First-principles data

Compound & Space group & System & Method & Remark & Result \\
\hline
strontium zinc phosphide (Sr₃Zn₂P₄) & C2/m & negative charge carriers (e⁻) & r2SCAN with spin–orbit coupling & The undoped crystal's own electrons and holes change the coefficient by 10 μV/K or more up to 10²⁰ per cm³ at 300 K, up to 10²⁰ at 600 K and up to 10²⁰ at 900 K, and the second set's often at heavier doping and lower temperature too. Those values hang on the overlap, and on giving electrons and holes the same relaxation time. r2SCAN can close a real gap. HSE06 gives these bands a gap of 0.26 eV & thermoelectric power (TEP) at 600 K with doping of 1e+18 per cubic centimetre -4 uV/K; thermoelectric power (TEP) at 600 K with doping of 1e+19 per cubic centimetre -9 uV/K; thermoelectric power (TEP) at 600 K with doping of 1e+20 per cubic centimetre -47 uV/K; thermoelectric power (TEP) at 600 K with doping of 1e+21 per cubic centimetre -31 uV/K \\
2H-PbI₂ & - & negative charge carriers (e⁻) & r2SCAN with spin–orbit coupling & - & thermoelectric power (TEP) at 600 K with doping of 1e+18 per cubic centimetre -517 uV/K; thermoelectric power (TEP) at 600 K with doping of 1e+19 per cubic centimetre -322 uV/K; thermoelectric power (TEP) at 600 K with doping of 1e+20 per cubic centimetre -151 uV/K; thermoelectric power (TEP) at 600 K with doping of 1e+21 per cubic centimetre -40 uV/K \\
ZnBeSe2 & P-4m2 & electrons & HSE06 with spin–orbit coupling & - & thermoelectric power (TEP) at 600 K with doping of 1e+18 per cubic centimetre -555 uV/K; thermoelectric power (TEP) at 600 K with doping of 1e+19 per cubic centimetre -362 uV/K; thermoelectric power (TEP) at 600 K with doping of 1e+20 per cubic centimetre -190 uV/K; thermoelectric power (TEP) at 600 K with doping of 1e+21 per cubic centimetre -72 uV/K \\
β-GeS₂ & P2₁/c & holes & r2SCAN with spin–orbit coupling & - & thermoelectric power (TEP) at 600 K with doping of 1e+18 per cubic centimetre 723 uV/K; thermoelectric power (TEP) at 600 K with doping of 1e+19 per cubic centimetre 524 uV/K; thermoelectric power (TEP) at 600 K with doping of 1e+20 per cubic centimetre 326 uV/K; thermoelectric power (TEP) at 600 K with doping of 1e+21 per cubic centimetre 130 uV/K \\
mercury cadmium zinc selenide (Hg₂Cd₂ZnSe₅) & I4̄m2 & negative charge carriers (e⁻) & HSE06 with spin–orbit coupling & - & thermoelectric power (TEP) at 600 K with doping of 1e+18 per cubic centimetre -261 uV/K; thermoelectric power (TEP) at 600 K with doping of 1e+19 per cubic centimetre -106 uV/K \\
strontium thorium bromide (SrThBr₆) & Pmma & holes & HSE06 with spin–orbit coupling & - & thermoelectric power (TEP) at 600 K with doping of 1e+18 per cubic centimetre 654 uV/K; thermoelectric power (TEP) at 600 K with doping of 1e+19 per cubic centimetre 457 uV/K; thermoelectric power (TEP) at 600 K with doping of 1e+20 per cubic centimetre 265 uV/K; thermoelectric power (TEP) at 600 K with doping of 1e+21 per cubic centimetre 104 uV/K \\
LaSeF & P6₃/mmc & negative charge carriers (e⁻) & HSE06 with spin–orbit coupling & - & thermoelectric power (TEP) at 600 K with doping of 1e+18 per cubic centimetre -455 uV/K; thermoelectric power (TEP) at 600 K with doping of 1e+19 per cubic centimetre -261 uV/K; thermoelectric power (TEP) at 600 K with doping of 1e+20 per cubic centimetre -101 uV/K \\
2H epsilon-GaSe & - & holes & HSE06 with spin–orbit coupling & - & thermoelectric power (TEP) at 600 K with doping of 1e+18 per cubic centimetre 522 uV/K; thermoelectric power (TEP) at 600 K with doping of 1e+19 per cubic centimetre 326 uV/K; thermoelectric power (TEP) at 600 K with doping of 1e+20 per cubic centimetre 146 uV/K; thermoelectric power (TEP) at 600 K with doping of 1e+21 per cubic centimetre 16 uV/K \\
ordered GeTe₀.₈S₀.₂ & Imm2 & negative charge carriers (e⁻) & r2SCAN with spin–orbit coupling & The undoped crystal's own electrons and holes change the coefficient by 10 μV/K or more up to 10¹⁹ per cm³ at 600 K and up to 10²⁰ at 900 K, and the second set's often at heavier doping and lower temperature too. Those values, of which some even have their sign reversed, hang on the gap, and on giving electrons and holes the same relaxation time. r2SCAN usually makes a gap too narrow. HSE06 gives these bands a gap of 0.47 eV & thermoelectric power (TEP) at 600 K with doping of 1e+18 per cubic centimetre 82 uV/K; thermoelectric power (TEP) at 600 K with doping of 1e+19 per cubic centimetre -298 uV/K; thermoelectric power (TEP) at 600 K with doping of 1e+20 per cubic centimetre -225 uV/K; thermoelectric power (TEP) at 600 K with doping of 1e+21 per cubic centimetre -108 uV/K \\
La₄O₄Se₃ & Amm2 & negative charge carriers (e⁻) & HSE06 with spin–orbit coupling & - & thermoelectric power (TEP) at 600 K with doping of 1e+18 per cubic centimetre -581 uV/K; thermoelectric power (TEP) at 600 K with doping of 1e+19 per cubic centimetre -385 uV/K; thermoelectric power (TEP) at 600 K with doping of 1e+20 per cubic centimetre -206 uV/K; thermoelectric power (TEP) at 600 K with doping of 1e+21 per cubic centimetre -71 uV/K \\
indium vanadium oxide (In₃VO₇) & Cmcm & negative charge carriers (e⁻) & HSE06 with spin–orbit coupling & - & thermoelectric power (TEP) at 600 K with doping of 1e+18 per cubic centimetre -704 uV/K; thermoelectric power (TEP) at 600 K with doping of 1e+19 per cubic centimetre -506 uV/K; thermoelectric power (TEP) at 600 K with doping of 1e+20 per cubic centimetre -312 uV/K; thermoelectric power (TEP) at 600 K with doping of 1e+21 per cubic centimetre -136 uV/K \\
X1-La₂SiO₅ & - & holes & r2SCAN with spin–orbit coupling & The holes are so heavy that they may hop rather than move in bands, which the calculation assumes & thermoelectric power (TEP) at 600 K with doping of 1e+18 per cubic centimetre 840 uV/K; thermoelectric power (TEP) at 600 K with doping of 1e+19 per cubic centimetre 642 uV/K; thermoelectric power (TEP) at 600 K with doping of 1e+20 per cubic centimetre 443 uV/K; thermoelectric power (TEP) at 600 K with doping of 1e+21 per cubic centimetre 243 uV/K \\
AgAuTe4 & P2/c & electrons & HSE06 with spin–orbit coupling & - & thermoelectric power (TEP) at 600 K with doping of 1e+18 per cubic centimetre -28 uV/K; thermoelectric power (TEP) at 600 K with doping of 1e+19 per cubic centimetre -111 uV/K; thermoelectric power (TEP) at 600 K with doping of 1e+20 per cubic centimetre -143 uV/K; thermoelectric power (TEP) at 600 K with doping of 1e+21 per cubic centimetre -68 uV/K \\
trigonal ZrLi₂F₆ & - & negative charge carriers (e⁻) & HSE06 with spin–orbit coupling & The electrons are so heavy that they may hop rather than move in bands, which the calculation assumes & thermoelectric power (TEP) at 600 K with doping of 1e+18 per cubic centimetre -883 uV/K; thermoelectric power (TEP) at 600 K with doping of 1e+19 per cubic centimetre -684 uV/K; thermoelectric power (TEP) at 600 K with doping of 1e+20 per cubic centimetre -486 uV/K; thermoelectric power (TEP) at 600 K with doping of 1e+21 per cubic centimetre -289 uV/K \\
orthorhombic NaBF₄ & - & holes & r2SCAN with spin–orbit coupling & The holes are so heavy that they may hop rather than move in bands, which the calculation assumes & thermoelectric power (TEP) at 600 K with doping of 1e+18 per cubic centimetre 896 uV/K; thermoelectric power (TEP) at 600 K with doping of 1e+19 per cubic centimetre 697 uV/K; thermoelectric power (TEP) at 600 K with doping of 1e+20 per cubic centimetre 499 uV/K; thermoelectric power (TEP) at 600 K with doping of 1e+21 per cubic centimetre 301 uV/K \\
Al₅C₃N & P6₃/mmc & holes & r2SCAN with spin–orbit coupling & - & thermoelectric power (TEP) at 600 K with doping of 1e+18 per cubic centimetre 734 uV/K; thermoelectric power (TEP) at 600 K with doping of 1e+19 per cubic centimetre 536 uV/K; thermoelectric power (TEP) at 600 K with doping of 1e+20 per cubic centimetre 339 uV/K; thermoelectric power (TEP) at 600 K with doping of 1e+21 per cubic centimetre 158 uV/K \\
α-MoHg₂O₄ & C2/c & negative charge carriers (e⁻) & r2SCAN with spin–orbit coupling & - & thermoelectric power (TEP) at 600 K with doping of 1e+18 per cubic centimetre -673 uV/K; thermoelectric power (TEP) at 600 K with doping of 1e+19 per cubic centimetre -475 uV/K; thermoelectric power (TEP) at 600 K with doping of 1e+20 per cubic centimetre -280 uV/K; thermoelectric power (TEP) at 600 K with doping of 1e+21 per cubic centimetre -113 uV/K \\
tantalum oxide (Ta₂O₅) & Pmmn & holes & r2SCAN with spin–orbit coupling & - & thermoelectric power (TEP) at 600 K with doping of 1e+18 per cubic centimetre 751 uV/K; thermoelectric power (TEP) at 600 K with doping of 1e+19 per cubic centimetre 553 uV/K; thermoelectric power (TEP) at 600 K with doping of 1e+20 per cubic centimetre 356 uV/K; thermoelectric power (TEP) at 600 K with doping of 1e+21 per cubic centimetre 170 uV/K \\
BaSb₂O₆ & P3̄1m & holes & HSE06 with spin–orbit coupling & - & thermoelectric power (TEP) at 600 K with doping of 1e+18 per cubic centimetre 861 uV/K; thermoelectric power (TEP) at 600 K with doping of 1e+19 per cubic centimetre 663 uV/K; thermoelectric power (TEP) at 600 K with doping of 1e+20 per cubic centimetre 464 uV/K; thermoelectric power (TEP) at 600 K with doping of 1e+21 per cubic centimetre 266 uV/K \\
Ca₄GeS₅ & I4 & negative charge carriers (e⁻) & HSE06 with spin–orbit coupling & - & thermoelectric power (TEP) at 600 K with doping of 1e+18 per cubic centimetre -596 uV/K; thermoelectric power (TEP) at 600 K with doping of 1e+19 per cubic centimetre -399 uV/K; thermoelectric power (TEP) at 600 K with doping of 1e+20 per cubic centimetre -211 uV/K; thermoelectric power (TEP) at 600 K with doping of 1e+21 per cubic centimetre -88 uV/K \\
KNdPdO3 & C2/m & holes & r2SCAN with spin–orbit coupling & The undoped crystal's own electrons and holes change the coefficient by 10 μV/K or more up to 10¹⁸ per cm³ at 600 K and up to 10²⁰ at 900 K, and the second set's often at heavier doping and lower temperature too. Those values, of which some even have their sign reversed, hang on the gap, and on giving electrons and holes the same relaxation time. r2SCAN usually makes a gap too narrow. In the DFT code and without spin-orbit coupling, HSE06 gives these bands a gap of 2.35 eV & thermoelectric power (TEP) at 600 K with doping of 1e+18 per cubic centimetre 597 uV/K; thermoelectric power (TEP) at 600 K with doping of 1e+19 per cubic centimetre 601 uV/K; thermoelectric power (TEP) at 600 K with doping of 1e+20 per cubic centimetre 405 uV/K; thermoelectric power (TEP) at 600 K with doping of 1e+21 per cubic centimetre 201 uV/K \\
magnesium beryllium selenide (MgBeSe₂) & I4̄2d & negative charge carriers (e⁻) & r2SCAN with spin–orbit coupling & - & thermoelectric power (TEP) at 600 K with doping of 1e+18 per cubic centimetre -464 uV/K; thermoelectric power (TEP) at 600 K with doping of 1e+19 per cubic centimetre -270 uV/K; thermoelectric power (TEP) at 600 K with doping of 1e+20 per cubic centimetre -108 uV/K \\
NaSi₃BO₈ & P1̄ & holes & r2SCAN with spin–orbit coupling & The holes are so heavy that they may hop rather than move in bands, which the calculation assumes & thermoelectric power (TEP) at 600 K with doping of 1e+18 per cubic centimetre 801 uV/K; thermoelectric power (TEP) at 600 K with doping of 1e+19 per cubic centimetre 603 uV/K; thermoelectric power (TEP) at 600 K with doping of 1e+20 per cubic centimetre 405 uV/K; thermoelectric power (TEP) at 600 K with doping of 1e+21 per cubic centimetre 208 uV/K \\
YPSe₃S & P1̄ & negative charge carriers (e⁻) & r2SCAN with spin–orbit coupling & - & thermoelectric power (TEP) at 600 K with doping of 1e+18 per cubic centimetre -634 uV/K; thermoelectric power (TEP) at 600 K with doping of 1e+19 per cubic centimetre -437 uV/K; thermoelectric power (TEP) at 600 K with doping of 1e+20 per cubic centimetre -244 uV/K; thermoelectric power (TEP) at 600 K with doping of 1e+21 per cubic centimetre -84 uV/K \\
BaBiSe2F & P4/nmm & holes & HSE06 with spin–orbit coupling & - & thermoelectric power (TEP) at 600 K with doping of 1e+18 per cubic centimetre 103 uV/K; thermoelectric power (TEP) at 600 K with doping of 1e+19 per cubic centimetre 390 uV/K; thermoelectric power (TEP) at 600 K with doping of 1e+20 per cubic centimetre 207 uV/K; thermoelectric power (TEP) at 600 K with doping of 1e+21 per cubic centimetre 77 uV/K \\
tetragonal TiMg₂O₄ & - & negative charge carriers (e⁻) & HSE06 with spin–orbit coupling & - & thermoelectric power (TEP) at 600 K with doping of 1e+18 per cubic centimetre -775 uV/K; thermoelectric power (TEP) at 600 K with doping of 1e+19 per cubic centimetre -577 uV/K; thermoelectric power (TEP) at 600 K with doping of 1e+20 per cubic centimetre -380 uV/K; thermoelectric power (TEP) at 600 K with doping of 1e+21 per cubic centimetre -191 uV/K \\
barium scandium molybdenum oxide (Ba₃Sc₂MoO₉) & P3̄m1 & holes & r2SCAN with spin–orbit coupling & - & thermoelectric power (TEP) at 600 K with doping of 1e+18 per cubic centimetre 812 uV/K; thermoelectric power (TEP) at 600 K with doping of 1e+19 per cubic centimetre 614 uV/K; thermoelectric power (TEP) at 600 K with doping of 1e+20 per cubic centimetre 416 uV/K; thermoelectric power (TEP) at 600 K with doping of 1e+21 per cubic centimetre 224 uV/K \\
Cd2TeS & P-4m2 & electrons & HSE06 with spin–orbit coupling & - & thermoelectric power (TEP) at 600 K with doping of 1e+18 per cubic centimetre -328 uV/K; thermoelectric power (TEP) at 600 K with doping of 1e+19 per cubic centimetre -150 uV/K; thermoelectric power (TEP) at 600 K with doping of 1e+20 per cubic centimetre -48 uV/K \\
SnBaGeO₅ & C2/c & holes & HSE06 with spin–orbit coupling & - & thermoelectric power (TEP) at 600 K with doping of 1e+18 per cubic centimetre 756 uV/K; thermoelectric power (TEP) at 600 K with doping of 1e+19 per cubic centimetre 558 uV/K; thermoelectric power (TEP) at 600 K with doping of 1e+20 per cubic centimetre 359 uV/K; thermoelectric power (TEP) at 600 K with doping of 1e+21 per cubic centimetre 160 uV/K \\
Sm₄O₄Se₃ & Amm2 & negative charge carriers (e⁻) & r2SCAN with spin–orbit coupling & - & thermoelectric power (TEP) at 600 K with doping of 1e+18 per cubic centimetre -587 uV/K; thermoelectric power (TEP) at 600 K with doping of 1e+19 per cubic centimetre -390 uV/K; thermoelectric power (TEP) at 600 K with doping of 1e+20 per cubic centimetre -207 uV/K; thermoelectric power (TEP) at 600 K with doping of 1e+21 per cubic centimetre -65 uV/K \\
TiBa₂Si₂O₈ & P4bm & holes & HSE06 with spin–orbit coupling & - & thermoelectric power (TEP) at 600 K with doping of 1e+18 per cubic centimetre 801 uV/K; thermoelectric power (TEP) at 600 K with doping of 1e+19 per cubic centimetre 603 uV/K; thermoelectric power (TEP) at 600 K with doping of 1e+20 per cubic centimetre 404 uV/K; thermoelectric power (TEP) at 600 K with doping of 1e+21 per cubic centimetre 205 uV/K \\
Al₂Mg₂Te₂Se₃ & P3̄m1 & negative charge carriers (e⁻) & HSE06 with spin–orbit coupling & - & thermoelectric power (TEP) at 600 K with doping of 1e+18 per cubic centimetre -598 uV/K; thermoelectric power (TEP) at 600 K with doping of 1e+19 per cubic centimetre -401 uV/K; thermoelectric power (TEP) at 600 K with doping of 1e+20 per cubic centimetre -213 uV/K; thermoelectric power (TEP) at 600 K with doping of 1e+21 per cubic centimetre -68 uV/K \\